{"compound": "orthorhombic Y₂MnO₄", "space_group": "Cmce, orthorhombic", "method": "DFT (r2SCAN)", "maximum local spin moment [Bohr magnetons]": 4.430}
{"compound": "monoclinic Na₄Eu₂GeAs₄", "space_group": "Cc, monoclinic", "method": "PBE+U", "maximum local spin moment [Bohr magnetons]": 6.750}
{"compound": "tetragonal Ti₂CoCu", "space_group": "P4/mmm, tetragonal", "system": "+0.5% isotropic strain within the (100) plane", "method": "DFT (PBEsol)", "remark": "doubtful", "maximum local spin moment [Bohr magnetons]": 0.420}
{"compound": "rhombohedral TiCrO₃", "space_group": "R32, rhombohedral", "system": "+2% isotropic strain within the (0001) plane", "method": "DFT (PBE)", "maximum local spin moment [Bohr magnetons]": 2.165, "total energy per atom referenced to zero strain [meV/atom]": 6.916, "mean in-plane stress (negative in compression) [GPa]": 5.530}